DFT results

Task: estimate the HSE06 result for Cs4Li2PBi (space group Amm2).
Answer: E_onset (α = 10 μm⁻¹) 2.297 eV, R at 589 nm 26.32 %, refractive index at a wavelength of 589 nm 3.085, extinction coefficient at 589 nm 0.250, refractive index at a wavelength of 193 nm 1.055 and extinction coefficient at 193 nm 0.931

Q: What does r²SCAN+D3(BJ) give for Zr2SOH2Br2 (space group Pm) (sheared by +1.2% between the [100] and [010] axes)?
A: The E_onset (α = 10 μm⁻¹) is 3.011 eV, the R at 589 nm is 21.56 %, the refractive index at a wavelength of 589 nm is 2.733, the extinction coefficient at 589 nm is 0.000, the refractive index at a wavelength of 193 nm is 2.150 and the extinction coefficient at 193 nm is 1.750.

Task: estimate the r²SCAN result for NaCdF3 (space group R3c).
Answer: E_onset (α = 10 μm⁻¹) 5.613 eV, R at 589 nm 3.433 %, refractive index at a wavelength of 589 nm 1.455, extinction coefficient at 589 nm 0.000, refractive index at a wavelength of 193 nm 1.616 and extinction coefficient at 193 nm 0.261

Task: estimate the r²SCAN result for Ag2CdSiS2Se2 (space group C2) (-1.6% biaxial strain in the (001) plane).
Answer: E_onset (α = 10 μm⁻¹) 2.787 eV, R at 589 nm 22.91 %, refractive index at a wavelength of 589 nm 2.823, extinction coefficient at 589 nm 0.176, refractive index at a wavelength of 193 nm 2.184 and extinction coefficient at 193 nm 1.506

Task: estimate the r²SCAN result for chalcopyrite CdSiAs2 (space group I-42d).
Answer: E_onset (α = 10 μm⁻¹) 2.120 eV, R at 589 nm 40.57 %, refractive index at a wavelength of 589 nm 4.467, extinction coefficient at 589 nm 0.424, refractive index at a wavelength of 193 nm 1.429 and extinction coefficient at 193 nm 2.413

Q: What does TM give for PtSn2HfS8 (space group P3m1)?
A: The E_onset (α = 10 μm⁻¹) is 1.891 eV, the R at 589 nm is 36.18 %, the refractive index at a wavelength of 589 nm is 3.843, the extinction coefficient at 589 nm is 0.794, the refractive index at a wavelength of 193 nm is 2.602 and the extinction coefficient at 193 nm is 1.922.

Q: What does HSE06 give for CsKTeF6 (space group P312) (+3.6% shear strain between [0001] and [11-20])?
A: The E_onset (α = 10 μm⁻¹) is 5.549 eV, the R at 589 nm is 3.564 %, the refractive index at a wavelength of 589 nm is 1.466, the extinction coefficient at 589 nm is 0.000, the refractive index at a wavelength of 193 nm is 1.048 and the extinction coefficient at 193 nm is 1.239.

Q: What does HSE03 give for Ag2CaS2 (space group P-3m1) (20 GPa)?
A: The E_onset (α = 10 μm⁻¹) is 3.856 eV, the R at 589 nm is 23.21 %, the refractive index at a wavelength of 589 nm is 2.858, the extinction coefficient at 589 nm is 0.062, the refractive index at a wavelength of 193 nm is 2.392 and the extinction coefficient at 193 nm is 1.738.

Task: estimate the DD-r²SCANH result for Ba3As2S8 (space group P-3m1) (+1.5% biaxial strain parallel to (0001)).
Answer: E_onset (α = 10 μm⁻¹) 4.372 eV, R at 589 nm 14.73 %, refractive index at a wavelength of 589 nm 2.246, extinction coefficient at 589 nm 0.000, refractive index at a wavelength of 193 nm 2.919 and extinction coefficient at 193 nm 1.021

Q: What does DD-PBE0 give for Cd3HgS4 (space group Amm2) (+0.75% biaxial strain in the (010) plane)?
A: The E_onset (α = 10 μm⁻¹) is 2.892 eV, the R at 589 nm is 19.63 %, the refractive index at a wavelength of 589 nm is 2.522, the extinction coefficient at 589 nm is 0.383, the refractive index at a wavelength of 193 nm is 2.142 and the extinction coefficient at 193 nm is 1.344.

Task: estimate the TPSSh result for tetragonal WO3 (space group P4/ncc) (uniaxial ε_[001] = +1.5%, ε_⊥ = 0).
Answer: E_onset (α = 10 μm⁻¹) 2.648 eV, refractive index at a wavelength of 589 nm 2.811, refractive index at a wavelength of 193 nm 1.329 and extinction coefficient at 193 nm 1.598
Experiment gives unstrained WO3 (P21/c) a refractive index of 2.3.

Task: estimate the DD-PBE0 result for CaBeO2 (space group I-42d).
Answer: E_onset (α = 10 μm⁻¹) 8.333 eV, R at 589 nm 7.393 %, refractive index at a wavelength of 589 nm 1.747, extinction coefficient at 589 nm 0.000, refractive index at a wavelength of 193 nm 1.947 and extinction coefficient at 193 nm 0.000